Calculated properties

Pb8S5Se3 (P2/m), Te at the Se position (site 1 of 2), 1 in 6
functional: SCAN+rVV10
calculated widest gap near the Fermi level: 0.508 eV
calculated gap between filled and empty levels: 0.508 eV

Ga7P3As3Sb (R3m), In at the Ga position (site 5 of 7), 1 in 21
functional: HISS+SOC
calculated widest gap near the Fermi level: 0.675 eV
calculated gap between filled and empty levels: 0.675 eV